Simulation summary

We ran linear response in PBEsol on YbCuSb2 in P4/nmm and found that its λ_e-ph is 0.27.
We ran linear response in PBEsol on Ti3N2H2 in R-3m and found that its λ_e-ph is 0.37.